DFT results

## W3MnSi8 (P4/mmm)
r2SCAN meta-GGA results
density: 8.81 g cm⁻³
energy above the convex hull of competing phases: 49 meV/atom
crystal binding energy relative to isolated atoms: 5.62 eV/atom
DOS at the Fermi level: 0.06 per eV per atom

## rhombohedral Sc4As2S3 (R-3m, no. 166)
r2SCAN+rVV10 results
density: 3.70 g cm⁻³
energy above the convex hull of competing phases: 109 meV/atom
crystal binding energy relative to isolated atoms: 5.42 eV/atom

## triclinic CrAuAl2 (P-1, no. 2)
r2SCAN meta-GGA results
density: 7.89 g cm⁻³
energy above the convex hull of competing phases: 154 meV/atom
crystal binding energy relative to isolated atoms: 3.73 eV/atom
DOS at the Fermi level: 0.31 per eV per atom

## hexagonal NaPb3PmO5 (P-6, no. 174)
r2SCAN meta-GGA results
density: 6.89 g cm⁻³
energy above the convex hull of competing phases: 192 meV/atom

## monoclinic SnN2O6 (P21, no. 4)
r2SCAN+rVV10 results
density: 3.65 g cm⁻³
energy above the convex hull of competing phases: 47 meV/atom
crystal binding energy relative to isolated atoms: 4.11 eV/atom

## tetragonal Ca7LaCo8N8 (P-4m2, no. 115)
r2SCAN meta-GGA results
density: 4.59 g cm⁻³
energy above the convex hull of competing phases: 24 meV/atom
crystal binding energy relative to isolated atoms: 4.67 eV/atom
DOS at the Fermi level: 0.28 per eV per atom

## tetragonal BiTi3N3 (P4/nmm, no. 129), non-spin-polarized
r2SCAN meta-GGA results
density: 6.80 g cm⁻³
crystal binding energy relative to isolated atoms: 5.88 eV/atom
DOS at the Fermi level: 0.334 per eV per atom

## BaAg3P (Cmcm)
r2SCAN meta-GGA results
density: 7.22 g cm⁻³
energy above the convex hull of competing phases: 40 meV/atom
crystal binding energy relative to isolated atoms: 3.30 eV/atom
DOS at the Fermi level: 0.13 per eV per atom